crystal; functional; adsorbate Hf–H bond length [Å]
HfH(cyclo[CCHCHCHCH]) adsorbed on Hf/N-terminated HfN(100); rev-vdW-DF2; 2.01